Simulation summary

rev-vdW-DF2 gives the reaction AlH(CH3)2I* → Al(CH3)2I* + H* on Al-terminated θ-CuAl2(001) (remark: this method puts whole depositions too far uphill) a surface reaction energy ΔE, each adsorbate in its own cell of 0.17 eV. optB88-vdW//rev-vdW-DF2 gives the dissociation of SiHOCH(CH2N(CH3)2)(CH3)* into dmap* and SiH* on the Ni(111) surface (dmap: 1-dimethylamino-2-propoxide) (remark: not checked against measurements) a surface reaction energy ΔE, each adsorbate in its own cell of 0.20 eV. RPBE//rev-vdW-DF2 gives H* + Ta(CH3)3Cl2* → HCl* + Ta(CH3)3Cl* on Al-terminated Al3Ta(110) (remark: this method puts whole depositions too far uphill; an adsorbed state has a lower form, perhaps behind a barrier) a surface reaction energy ΔE, each adsorbate in its own cell of 0.10 eV. RPBE//rev-vdW-DF2 gives the reaction Ir(acac)(CO)2* → Ir(CH3C(O)CHC(CH2)O)(CO)2* + H* on Al/Ir-terminated IrAl(110) (acac: acetylacetonate) (remark: this method puts whole depositions too far uphill) a surface reaction energy ΔE, each adsorbate in its own cell of 0.13 eV.